α-cristobalite SiO2(101) with 4.9 single silanols per nm², band of the O-H stretch of OH bonded to Si (one mode per cell) at the reacting site after the step O-HfCl3* + N2H4 → O-HfCl2(NHNH2)* + HCl (earlier: HfCl4 binds at O-H and loses Cl as HCl), 1.6 nm² cell | r²SCAN+rVV10 (remark: such values missed their lab check in r2SCAN+rVV10; the product may have lower forms) | harmonic normal-mode frequency: 3826 cm^-1 | anharmonic frequency (Morse estimate): 3640 cm^-1 | ν̃_harm with H replaced by ²H: 2786 cm^-1
hydroxylated m-HfO2(-111) surface (OH coverage: 2.3 nm⁻² terminal, 2.3 nm⁻² bridging), band of the O-H stretch of hydrogen-bonded OH bonded to two Hf (one mode per cell) at the reacting site after the step O-H* + HfCl4 → O-HfCl3* + HCl, in-plane cell area of 1.3 nm² | PBEsol (remark: such values missed their lab check in r2SCAN+rVV10; the product may have lower forms) | harmonic normal-mode frequency: 2561 cm^-1
otherwise H-covered Si(110), band of the Si-Cl stretch of Cl bonded to Si (mixed with the motion of the slab's own bonds; one mode per cell) at the reacting site before the step Cl* + H* → HCl(g) (at two bonded surface atoms (Si-Cl and Ge-H)), 1.3 nm² cell | PBEsol | harmonic normal-mode frequency: 499 cm^-1
β-N4Si3, O interstitial, charge +1, C1 symmetry, local vibrational mode: the only one, mainly a stretch of N-O | HSE06 at r²SCAN's lattice | mode frequency (harmonic): 1440 cm^-1
HfO4Si [I41/amd], vacant Hf site complexed with the H interstitial, charge -1, C1 symmetry, local vibrational mode: the 2nd highest of 3 found about its light atoms, mainly a stretch of Si-O, in a phonon gap | r2SCAN (remark: its lab check passed, but had no case like this; further local modes may be missing) | mode frequency (harmonic): 769 cm^-1 | ω_harm (¹⁶O→¹⁸O at defect O): 743 cm^-1 | ω_harm (²⁸Si → ³⁰Si at one Si 1.71 Å from defect O): 762 cm^-1
sapphire (Al2O3), C at the Al position complexed with Ga at the Al position, charge +1, C1 symmetry, local vibrational mode: the 3rd highest of 3, mostly of atoms other than the defect's C | RPBE at r²SCAN's lattice (remark: its lab check passed, but had no case like this) | mode frequency (harmonic): 1029 cm^-1
wurtzite AlN [P63mc], Ti at the Al position complexed with the H interstitial, charge 0, Cs symmetry, local vibrational mode: the 3rd highest of 3 | PBEsol at r²SCAN's lattice | mode frequency (harmonic): 1226 cm^-1